Simulation summary

formula	symmetry	system	functional	remark	result
Mn2Rh3Sb	P-3m1	-	vdW-DF-C09	-	density of states within about 0.2 eV of the Fermi level 0.605 states/eV per atom; spin polarisation near the Fermi level -1.86 %; largest spin moment on one atom 3.732 μB
Ba2TiTaO6	Fm-3m	-	revTPSS	-	density of states within about 0.2 eV of the Fermi level 0.218 states/eV per atom
Y2NiZn	P21/m	+1.6% uniaxial strain along [001]	r2SCAN+rVV10	-	density of states within about 0.2 eV of the Fermi level 0.860 states/eV per atom
V2Ir	Fd-3m	-	PBEsol	-	density of states within about 0.2 eV of the Fermi level 0.490 states/eV per atom
Fe3Pb2	R-3m	-	PBEsol	-	density of states within about 0.2 eV of the Fermi level 0.607 states/eV per atom; spin polarisation near the Fermi level -0.96 %; largest spin moment on one atom 2.217 μB
MoCo3Pt2Ni2	P-4m2	under 4 GPa pressure	TM	-	density of states within about 0.2 eV of the Fermi level 0.875 states/eV per atom; spin polarisation near the Fermi level -56.79 %; largest spin moment on one atom 1.860 μB
Sc5Al	P-62m	-	PBEsol	-	density of states within about 0.2 eV of the Fermi level 1.723 states/eV per atom
FePtNi4	C2/m	-	r2SCAN	-	density of states within about 0.2 eV of the Fermi level 0.638 states/eV per atom; spin polarisation near the Fermi level -55.64 %; largest spin moment on one atom 3.148 μB
MoTiSe3Te	Cm	keeping the HfTiSe3Te lattice	r2SCAN+rVV10	-	density of states within about 0.2 eV of the Fermi level 0.806 states/eV per atom
CrFePt6	P4/mmm	-	WC	-	density of states within about 0.2 eV of the Fermi level 1.214 states/eV per atom; spin polarisation near the Fermi level 32.73 %; largest spin moment on one atom 3.349 μB
LaPtAu2	C2/c	-	HSE06	-	density of states within about 0.2 eV of the Fermi level 0.305 states/eV per atom
HfZrCuNiSn4	Pmm2	keeping the HfZrCuAgSn4 lattice	PBEsol	-	density of states within about 0.2 eV of the Fermi level 0.617 states/eV per atom
Ti2W3	R-3m	-	r2SCAN	-	density of states within about 0.2 eV of the Fermi level 1.071 states/eV per atom
PdNiInSn	P4mm	-1.2% uniaxial deformation along [001]	HSE06	-	density of states within about 0.2 eV of the Fermi level 0.262 states/eV per atom; mean Fermi velocity 9.228 10⁵ m/s
Hf3NiRh2	P4/mmm	-	r2SCAN	-	density of states within about 0.2 eV of the Fermi level 0.872 states/eV per atom
HfAgSi2	P4/nmm	-	MS2	-	density of states within about 0.2 eV of the Fermi level 0.400 states/eV per atom
Ir3Ni4	C2/m	-	r2SCAN	-	density of states within about 0.2 eV of the Fermi level 1.199 states/eV per atom
MgCdCo2Ni2In2	P-4m2	under 4 GPa pressure	PBEsol	-	density of states within about 0.2 eV of the Fermi level 0.638 states/eV per atom; spin polarisation near the Fermi level 8.77 %; largest spin moment on one atom 0.358 μB; magnetocrystalline anisotropy (positive for an easy axis) -0.006 meV/atom; magnetocrystalline anisotropy per volume (positive for an easy axis) -0.070 MJ/m³; orbital moment of the most magnetic element 0.033 μB
T′-La2CuO4	I4/mmm	-	PBEsol	-	density of states within about 0.2 eV of the Fermi level 0.119 states/eV per atom
WRh4Al3	I4/mmm	-	PBEsol	-	density of states within about 0.2 eV of the Fermi level 0.877 states/eV per atom
YB6 (yttrium hexaboride)	Pm-3m	under biaxial strain of +1% in the (110) plane	HSE06	-	density of states within about 0.2 eV of the Fermi level 0.106 states/eV per atom
B19 NbPt	-	-	PBEsol	-	density of states within about 0.2 eV of the Fermi level 0.833 states/eV per atom; mean Fermi velocity 4.139 10⁵ m/s
PrAgAl3	I4mm	under biaxial strain of +0.75% in the (100) plane	BEEF-vdW	-	density of states within about 0.2 eV of the Fermi level 1.100 states/eV per atom; spin polarisation near the Fermi level 68.45 %; largest spin moment on one atom 2.105 μB
CuAl3	Pm-3m	-	r2SCAN	-	density of states within about 0.2 eV of the Fermi level 0.358 states/eV per atom; mean Fermi velocity 12.41 10⁵ m/s
Cr3Fe5	Cmmm	-	LDA	-	density of states within about 0.2 eV of the Fermi level 1.364 states/eV per atom; spin polarisation near the Fermi level -8.61 %; largest spin moment on one atom 0.383 μB
Gd2Co2B3C	P1	under 6 GPa pressure	PBEsol	-	density of states within about 0.2 eV of the Fermi level 0.604 states/eV per atom; spin polarisation near the Fermi level -4.74 %; largest spin moment on one atom 6.926 μB
Mg2AlSi2	Immm	-0.8% uniaxial deformation along [010]	r2SCAN+D3(BJ)	-	density of states within about 0.2 eV of the Fermi level 0.311 states/eV per atom; energy relative to the unstrained cell 0.731 meV/atom; uniaxial stress, positive in tension -1.746 GPa
Fe4Ir	I4/m	-	r2SCAN	-	density of states within about 0.2 eV of the Fermi level 0.508 states/eV per atom; spin polarisation near the Fermi level 11.12 %; largest spin moment on one atom 2.795 μB
ScFeC2	Amm2	(001)-plane biaxial strain: +1.6%, cell clamped out of plane	PBEsol	-	density of states within about 0.2 eV of the Fermi level 0.536 states/eV per atom; mean Fermi velocity 2.257 10⁵ m/s; spin polarisation near the Fermi level -28.24 %; largest spin moment on one atom 0.971 μB; magnetocrystalline anisotropy (positive for an easy axis) 0.008 meV/atom; magnetocrystalline anisotropy per volume (positive for an easy axis) 0.126 MJ/m³
InAl3N2As2	Cm	under 3 GPa pressure	mBEEF	doubtful: the average over energy may be far from the value at the Fermi level itself, and can even change the other way	density of states within about 0.2 eV of the Fermi level 0.042 states/eV per atom
ScZr2Au3Al3	Amm2	-	HSE06	-	density of states within about 0.2 eV of the Fermi level 0.300 states/eV per atom
CsLaPb2O6	P4/mmm	-	r2SCAN+D3(BJ)	-	density of states within about 0.2 eV of the Fermi level 0.223 states/eV per atom